First-principles data

r²SCAN on HSE06 geometries gives vanadium (V, which isn't a vacancy) on Al's site in α-Al2O3 (R-3c) (charge +1, spin 1/2, about C1 symmetry, nucleus: Al with 6 O at 1.85 to 1.96 Å, 3.28 Å from the atom with the most spin) (remark: the isotropic part lacks core polarization) a ²⁷Al isotropic hyperfine coupling constant of 12.0 MHz and a b(²⁷Al) = (A_∥ − A_iso)/2 of 1.20 MHz. PBEsol on HSE06 geometries gives a cobalt-on-aluminum substitution in AlN (charge -2, spin 1, about C1 symmetry, nucleus: Al with 4 N at 1.81 to 1.94 Å, 3.01 Å from the atom with the most spin) (remark: the isotropic part lacks core polarization) a ²⁷Al isotropic hyperfine coupling constant of 2.43 MHz and a b(²⁷Al) = (A_∥ − A_iso)/2 of 0.78 MHz.